According to vdW-DF-C09, Ti substituting for In in AuIn2 (Fm-3m) (1 in 16) has a density of electronic states g(E) within roughly 0.4 eV on either side of the Fermi level of 0.422 states/eV per atom.

According to rev-vdW-DF2, NaPdTl2F6 (I4/mmm, #139) has a density of electronic states g(E) within roughly 0.4 eV on either side of the Fermi level of 0.319 states/eV per atom.

According to SG4, neutral interstitial Te in copper(I) telluride (Cu2Te) (C2/m, #12) (24-atom cell) has a density of electronic states g(E) within roughly 0.4 eV on either side of the Fermi level of 0.297 states/eV per atom.

At the HISS level, a neutral missing Pt atom (next to 2 Ga, 8 Pt and 2 Y) in YPt6Ga (P4/mmm, #123) (32-atom cell) shows a density of electronic states g(E) within roughly 0.4 eV on either side of the Fermi level of 0.406 states/eV per atom.

At the hybrid DFT (HSE06) level, YAu2GaAl (P4/nmm, #129) shows a density of electronic states g(E) within roughly 0.4 eV on either side of the Fermi level of 0.367 states/eV per atom.

At the DFT (r2SCAN) level, Na substituting for Cu in MgCu2O3 (Pmmn) (25% Na) shows a density of electronic states g(E) within roughly 0.4 eV on either side of the Fermi level of 0.296 states/eV per atom.

At the DFT (LDA) level, In substituting for Al (12-fold site) in UFe4Al8 (C2/m) (1 in 16) shows a density of electronic states g(E) within roughly 0.4 eV on either side of the Fermi level of 1.073 states/eV per atom, a spin polarization near the Fermi level of 21.57 %, a net spin magnetization integrated over the cell of 12.15 μB and a largest local magnetic moment (spin contribution) of 1.253 μB.

According to N12, TaNb2W8 (C2/m) has a density of electronic states g(E) within roughly 0.4 eV on either side of the Fermi level of 0.450 states/eV per atom.

According to r²SCAN+SOC, a neutral missing La atom (next to 2 Ge, 1 P and 3 Te) in La6GeP2Te3 (P-1, #2) (36-atom cell) (remark: doubtful: the average over energy may be far from the value at the Fermi level itself, and can even change the other way) has a density of electronic states g(E) within roughly 0.4 eV on either side of the Fermi level of 0.329 states/eV per atom.

According to AM05, Ti3C2N (C2/m, #12) has a density of electronic states g(E) within roughly 0.4 eV on either side of the Fermi level of 0.264 states/eV per atom.

According to hybrid DFT (HSE06), a Pd atom occupying an Ag lattice site (next to 10 Ag and 2 As) in Ag8As (I4/mmm, #139) (1 in 24) has a density of electronic states g(E) within roughly 0.4 eV on either side of the Fermi level of 0.260 states/eV per atom.

According to hybrid DFT (HSE06), an As atom occupying a Mo lattice site (site 1 of 2) in molybdenum mononitride (MoN) (P31c, #159) (1 in 24) has a density of electronic states g(E) within roughly 0.4 eV on either side of the Fermi level of 0.290 states/eV per atom.

At the DFT (r2SCAN) level, a Nb atom occupying a U lattice site in UGeTe (I4/mmm, #139) (25% Nb) shows a density of electronic states g(E) within roughly 0.4 eV on either side of the Fermi level of 0.662 states/eV per atom, a spin polarization near the Fermi level of 58.20 %, a net spin magnetization integrated over the cell of 6.708 μB and a largest local magnetic moment (spin contribution) of 2.311 μB.

At the r²SCAN+D3(BJ) level, Y2ZnGa3 (P3m1) shows a density of electronic states g(E) within roughly 0.4 eV on either side of the Fermi level of 0.426 states/eV per atom.

At the r²SCAN+D3(BJ) level, a neutral missing Si atom (site 3 of 4) in W3Ti5Si8 (Pmm2, #25) (32-atom cell) shows a density of electronic states g(E) within roughly 0.4 eV on either side of the Fermi level of 0.555 states/eV per atom.

At the r²SCAN+SOC level, Hf4Ta4Ga3Si (P2) shows a density of electronic states g(E) within roughly 0.4 eV on either side of the Fermi level of 0.439 states/eV per atom.

According to DFT (r2SCAN), a Zn atom occupying an In lattice site in Heusler HfAu2In (1 in 8) has a density of electronic states g(E) within roughly 0.4 eV on either side of the Fermi level of 0.267 states/eV per atom.

According to DFT (r2SCAN), Sc2Hf3N4 (P-3m1) has a density of electronic states g(E) within roughly 0.4 eV on either side of the Fermi level of 0.290 states/eV per atom.

According to r²SCAN+SOC, a Cd atom occupying a Nb lattice site (site 2 of 2) in monoclinic Nb6C5 (1 in 18) has a density of electronic states g(E) within roughly 0.4 eV on either side of the Fermi level of 0.301 states/eV per atom.

At the HISS level, a Mn atom occupying a Ni lattice site (site 3 of 4) in Ca3Ni8In (R3m, #160) (4.17% Mn) shows a density of electronic states g(E) within roughly 0.4 eV on either side of the Fermi level of 0.265 states/eV per atom, a spin polarization near the Fermi level of 9.97 %, a net spin magnetization integrated over the cell of 18.24 μB and a largest local magnetic moment (spin contribution) of 4.129 μB.

At the DFT (r2SCAN) level, a vanadium atom occupying a Nb lattice site in Cu3Nb2O8 (P-1, #2) (1 in 4) (remark: not the ground state) shows a density of electronic states g(E) within roughly 0.4 eV on either side of the Fermi level of 0.063 states/eV per atom, a spin polarization near the Fermi level of -33.33 %, a net spin magnetization integrated over the cell of 6 μB and a largest local magnetic moment (spin contribution) of 0.678 μB.

According to DFT (r2SCAN), a neutral missing Zn atom (8-fold site) in La3Ag5Zn6 (C2/m, #12) (28-atom cell) has a density of electronic states g(E) within roughly 0.4 eV on either side of the Fermi level of 0.592 states/eV per atom.

At the DFT (r2SCAN) level, Y2Pt4GeSi3 (P-4m2, #115) shows a density of electronic states g(E) within roughly 0.4 eV on either side of the Fermi level of 0.444 states/eV per atom.

At the rMS-RPBEl level, a neutral missing Sn atom in YAu4Sn (P4/mmm, #123) (24-atom cell) shows a density of electronic states g(E) within roughly 0.4 eV on either side of the Fermi level of 0.380 states/eV per atom.

At the r²SCAN-L level, Ti3PtO (I4/mcm, #140) shows a density of electronic states g(E) within roughly 0.4 eV on either side of the Fermi level of 0.957 states/eV per atom.

According to DFT-PBEsol, Pt substituting for Si in Mn5Si3-type Zr5Si3 (P63/mcm) (1 in 12) has a density of electronic states g(E) within roughly 0.4 eV on either side of the Fermi level of 0.633 states/eV per atom.

According to DFT-PBEsol, a Sc atom occupying a Ta lattice site in TaFe4Zn (F-43m, #216) (1 in 4) has a density of electronic states g(E) within roughly 0.4 eV on either side of the Fermi level of 0.778 states/eV per atom, a spin polarization near the Fermi level of -5.73 %, a net spin magnetization integrated over the cell of 22.41 μB and a largest local magnetic moment (spin contribution) of 1.559 μB.

At the DFT-PBEsol level, a neutral Au vacancy (next to 10 Au and 2 Bi) in Au7Bi (Fm-3m) (32-atom cell) shows a density of electronic states g(E) within roughly 0.4 eV on either side of the Fermi level of 0.346 states/eV per atom.

According to MVS, a neutral Ni antisite on the Pd site in WPdNi4 (F-43m, #216) (24-atom cell) has a density of electronic states g(E) within roughly 0.4 eV on either side of the Fermi level of 0.820 states/eV per atom.

According to r²SCAN+rVV10, a neutral Ni antisite on the P site in MnNi5P (P4/mmm, #123) (28-atom cell) has a density of electronic states g(E) within roughly 0.4 eV on either side of the Fermi level of 0.743 states/eV per atom, a spin polarization near the Fermi level of -21.93 %, a net spin magnetization integrated over the cell of 21.23 μB and a largest local magnetic moment (spin contribution) of 3.675 μB.

According to DFT-PBEsol, In substituting for Zn (next to 4 Ag, 2 Al and 6 Zn) in Ag2Zn5Al (I4/mmm) (1 in 20) has a density of electronic states g(E) within roughly 0.4 eV on either side of the Fermi level of 0.299 states/eV per atom.

At the DFT-PBEsol level, a neutral Zr-on-Ta antisite (site 1 of 3) in ZrTa5Mo6 (C2/m) (24-atom cell) (remark: doubtful: it relaxed to a cell whose proportions differ from the given one's by over 8%) shows a density of electronic states g(E) within roughly 0.4 eV on either side of the Fermi level of 0.958 states/eV per atom.